| compound | space group | case | method | result |
|---|---|---|---|---|
| A15 Ti3Ir | Pm-3n | - | r²SCAN | electronic density of states near the Fermi level (within about 0.4 eV) 1.144 states/eV per atom |
| Zr2Ti3N5 | I4/mmm | - | WC | electronic density of states near the Fermi level (within about 0.4 eV) 0.404 states/eV per atom |
| NbTaCN | Pm | Nb-site W (site 3 of 3), 1 in 6 | PBEsol | electronic density of states near the Fermi level (within about 0.4 eV) 0.365 states/eV per atom |
| CoAg | R-3m | Ni substituting for Ag, 1 in 16 | r²SCAN | electronic density of states near the Fermi level (within about 0.4 eV) 0.646 states/eV per atom; spin polarization ratio near the Fermi energy -59.01 %; total spin moment ms of the cell 29.95 Bohr magnetons; largest on-site spin moment 2.016 Bohr magnetons |